First-principles data

With r2SCAN, we obtain for CuAg6Au5 [Immm] a calculated band gap with SOC of 0.00 eV.
With r2SCAN+rVV10, we obtain for Th2PI2 [P-3m1, no. 164] a calculated band gap with SOC of 0.00 eV.
Calculations on LaGaBi2 [P6/mmm, no. 191] with HSE06 yield a calculated band gap with SOC of 0.00 eV.
With HSE06, we obtain for CaSn2Te4 [Cmcm, no. 63] a calculated band gap with SOC of 0.00 eV.
Calculations on As8Te9 [R-3m, no. 166] with HSE06 yield a calculated band gap with SOC of 0.00 eV.
With r2SCAN, we obtain for IrCuZn [P3m1, no. 156] a calculated band gap with SOC of 0.00 eV.
With r2SCAN, we obtain for YHfNi2Al4 [Amm2, no. 38] a calculated band gap with SOC of 0.00 eV.
Calculations on Rh5SnB2 [Immm, no. 71] with r2SCAN yield a calculated band gap with SOC of 0.00 eV.
Calculations on Cu5Sn2S7 [Cc] with HSE06 yield a calculated band gap with SOC of 0.00 eV. In experiments on Cu5Sn2S7 (C2), the optical gap is 1.45 eV (film, 298 K, slight Cu2-xS impurity, Tauc plot).
With r2SCAN, we obtain for Ca2Pt4CuAl3 [P-4m2] a calculated band gap with SOC of 0.00 eV.
With r2SCAN+rVV10, we obtain for Th2Ga2Te [R-3m, no. 166] a calculated band gap with SOC of 0.00 eV.
Calculations on ZnScTe [R-3m, no. 166] with HSE06 yield a calculated band gap with SOC of 0.00 eV.